Computed values

* ordered Hf0.5Ti0.5IrCoZn (P-4m2): HSE density of states within about 0.4 eV of the Fermi level 0.133 states/eV per atom
* yttrium copper silicide (Y3Cu4Si4) (C2/m), Co dopant on a Cu site (Co_{Cu}), 1 in 12: r²SCAN density of states within about 0.4 eV of the Fermi level 0.248 states/eV per atom, spin polarisation near the Fermi level -7.41 %
* titanium platinum telluride (TiPt3Te8) (P-3m1): r2SCAN+D3(BJ) density of states within about 0.4 eV of the Fermi level 0.505 states/eV per atom
* Cu2AgI2Br2 (Cmm2): MS-PBEl density of states within about 0.4 eV of the Fermi level 0.815 states/eV per atom
* W-Mo-Ru-Ir compound W3Mo3RuIr (R3): HSE12 density of states within about 0.4 eV of the Fermi level 0.686 states/eV per atom
* Y2PdCuAl4 (Amm2), Zn substituting for Al (12-fold site), 1 in 16: r2SCAN+SOC density of states within about 0.4 eV of the Fermi level 0.334 states/eV per atom
* MoPt2-type Pt2W: mBEEF density of states within about 0.4 eV of the Fermi level 0.503 states/eV per atom
* NiAl2 (I4/mmm), In substituting for Al (10-fold site), 1 in 20: HSE12 density of states within about 0.4 eV of the Fermi level 0.278 states/eV per atom
* ordered Hf0.5Zr0.5In0.5Al0.5 (P4mm), Ge dopant on an Al site (Ge_{Al}), 1 in 8: HSE density of states within about 0.4 eV of the Fermi level 0.513 states/eV per atom
* Mn-Al compound MnAl2 (Fddd), neutral Al vacancy defect (v_{Al}), 24-atom cell: GGA-PBEsol density of states within about 0.4 eV of the Fermi level 0.643 states/eV per atom, spin polarisation near the Fermi level -61.58 %, net spin moment of the cell 10.88 μB, largest spin moment on one atom 1.976 μB
* gamma′-AlNi3, Ge dopant on an Al site (Ge_{Al}), 25% Ge: HSE density of states within about 0.4 eV of the Fermi level 0.233 states/eV per atom, spin polarisation near the Fermi level 17.24 %, net spin moment of the cell 5.396 μB, largest spin moment on one atom 0.562 μB
* lanthanum indium germanide (La3In4Ge) (I4/mcm), neutral Ge vacancy defect (v_{Ge}), 32-atom cell: GGA-PBEsol density of states within about 0.4 eV of the Fermi level 0.663 states/eV per atom